Calculated properties

DFT (r2SCAN) gives YbAgO2(01-15) (#166) (a half layer of Ag termination above O, from the bulk band edges) an electron affinity of 4.08 eV.
DFT (r2SCAN) predicts that the silver–copper anti-site defect pair in Ca2Cu2Ag (#15) (charge: 0) has a formation energy of a close antisite pair of 0.10 eV.
r2SCAN with HSE06 band edges predicts that the germanium self-interstitial (Ge_i) in Hf3GeO8 (#121) (remark: further charges may be stable) has a ZPL (h⁺ capture at q = -2) of 4.25 eV, a reorganisation energy λ for hole capture by a centre of charge -2 of 0.91 eV, an average vibrational quantum for hole capture by a center of charge -2 of 53 meV, a lower bound on the Huang–Rhys factor S for hole capture in charge state -2 of 17.3, a ΔEb (classical, nonradiative hole capture, q = -2) of 3.07 eV and a PL band maximum ħω_max for radiative capture of a VBM hole in charge state -2 of 3.34 eV.
r2SCAN with HSE06 band edges gives an interstitial hydrogen atom (H_i) in Ag2GeS3 (#36) an E(+1/-1) - E_VBM of 1.23 eV and an E_CBM - E(+1/-1) of 0.40 eV.